Q: What does PBEsol+D3 give for neutral antisite sodium on the tin sublattice (6-fold site) in KNaSn2Cl6 (R3) (pure-element reservoirs, 30-atom supercell) (remark: doubtful: it includes the strain energy of another functional's geometry)?
A: The defect formation energy is -1.1 eV.

Q: What does r²SCAN give for In substituting for Sn in Sc3RuCo2Sn3 (P-62m) (1 in 9)?
A: The substitution energy is 0.4 eV.

Task: estimate the r²SCAN result for LaScZn2 (110) (P4/mmm) (7.3 Å thick film).
Answer: ⟨dNN⟩ 2.907 Å, vertical distance between the film's topmost and bottommost nuclei 5.218 Å and closest atom–atom distance 2.788 Å

Task: estimate the r²SCAN result for Ta2Nb5 (R-3m).
Answer: N(E) within ~0.2 eV of EF 1.353 states/eV per atom

Q: What does GGA-PBEsol give for WRh3 (10-10) (P63/mmc) (14.1 Å thick film)?
A: The N(E) within ~0.2 eV of EF is 0.844 states/eV per atom.

Q: What does LDA give for Cu2InSn (001) (Pmmn) (14.3 Å thick film)?
A: The work function is 4.2 eV.

Task: estimate the GGA-PBEsol result for a neutral zinc vacancy in MgCd2ZnO4 (P1) (32-atom host supercell) (remark: doubtful: it relaxed to a cell whose proportions differ from the given one's by over 8%).
Answer: net spin magnetic moment per cell 1.937 μB and maximum site-projected spin moment 0.253 μB

Task: estimate the TM result for a neutral magnesium interstitial in MgZr6Bi2 (P31m) (pure-element reservoirs, 27-atom supercell) (remark: doubtful: it includes the strain energy of another functional's geometry).
Answer: defect formation energy 2.8 eV

Q: What does HSE give for GaAl4N5 (I4/m)?
A: The calculated widest band gap in the vicinity of the Fermi level is 4.825 eV and the calculated highest occupied to lowest unoccupied eigenvalue gap is 4.825 eV.

Q: What does MS-PBEl give for WPd3 (Pmmn)?
A: The N(E) within ~0.2 eV of EF is 0.623 states/eV per atom.

Q: What does GGA-PBEsol give for neutral antisite bismuth on the nickel sublattice in NiBiSe (P213) (pure-element reservoirs, 24-atom supercell)?
A: The defect formation energy is 2.3 eV.

Q: What does PBEsol+DMFT give for substitutional magnesium on the silicon site in copper metasilicate (Pmma) (substitution level 1/8) (remark: not the ground state)?
A: The largest persistent d-electron local moment in the paramagnet is 0.900 μB and the largest equal-time local magnetic moment of any d shell is 0.959 μB.

Q: What does r²SCAN give for substitutional iron on the nickel site in Ti2NiB2 (P4/mbm) (substitution level 1/8)?
A: The N(E) within ~0.4 eV of EF is 0.563 states/eV per atom.

Task: estimate the SevenNet-l3i5+D3(BJ) (machine-learned potential) result for Y4Hf2ZrO12 (P1).
Answer: cell volume per atom 13 Å³ per atom

Q: What does r²SCAN give for neutral antisite antimony on the bismuth sublattice in Na2BiSbTe4 (P2/m) (pure-element reservoirs, 32-atom supercell)?
A: The defect formation energy is 0.4 eV.

Q: What does r2SCAN+D3(BJ)-ATM give for substitutional boron on the carbon site (next to 4 Hf and 2 Zr) in HfZr2C3 (I4/mmm) (substitution level 1/15)?
A: The substitution energy is 1.4 eV.

Q: What does rev-vdW-DF2 give for BaPb3 (0001) (R-3m) (14.3 Å thick film) (remark: doubtful: it includes the strain energy of another functional's geometry)?
A: The γ_surf is 0.5 J/m^2.

Task: estimate the vdW-DF-C09 result for a 2D sheet of Hf3Pt2Se10 (C2/m) (1L) (remark: doubtful).
Answer: effective mass of electrons 0.55 m_e

Q: What does MACE-MPA-0 (machine-learned potential) give for HfGeN2O (Cc) (remark: without LO-TO splitting)?
A: The highest optical phonon frequency at Γ is 685 cm^-1.

Task: estimate the HSE12 result for the (11-20) surface of BaNiO3 (P63mc) (8.4 Å film).
Answer: electron affinity 3.9 eV

Q: What does HSE give for NbW3CoNi3Ge4 (Pm)?
A: The calculated bandgap is 0.0 eV.

Task: estimate the r2SCAN+rVV10 result for substitutional lithium on the nickel site (next to 3 Co and 9 Ni) in FeCo2Ni4 (R3m) (with 25% lithium).
Answer: N(E) within ~0.4 eV of EF 0.806 states/eV per atom, DOS spin polarization near EF -66.02 %, net spin magnetic moment per cell 8.505 μB and maximum site-projected spin moment 2.894 μB

Task: estimate the r²SCAN result for substitutional tellurium on the antimony site (site 3 of 3) in Ga6PAs2Sb3 (P1) (substitution level 1/6) (remark: doubtful).
Answer: substitution energy 0.1 eV

Q: What does GGA-PBEsol give for the (11-20) surface of Ta4GaAlC2 (P-6m2) (6.2 Å film)?
A: The calculated bandgap is 0.0 eV.